{"compound": "orthorhombic Ti₂HfO", "space_group": "Cmmm", "method": "r2SCAN meta-GGA", "crystal density [g/cm^3]": 8.31, "E_hull (compound itself excluded from the hull) [meV/atom]": -45, "atomisation energy per atom [eV atom⁻¹]": 6.20, "N(EF) [per eV per atom]": 0.48}